LaSH [P-6m2, hexagonal] / AM05 / direction-averaged hole mass mh (harmonic mean): 0.437 m0
francium lanthanum indium iodide (Fr₂LaInI₆) [Fm-3m, cubic] / r2SCAN+D3(BJ)-ATM / direction-averaged hole mass mh (harmonic mean): 0.414 m0
cesium rubidium silver phosphide (Cs₃RbAg₂P₂) [Pm, monoclinic] / r2SCAN+D4+SOC / direction-averaged hole mass mh (harmonic mean): 1.353 m0
MgGe2S2Se [Immm] / LDA / direction-averaged hole mass mh (harmonic mean): 0.127 m0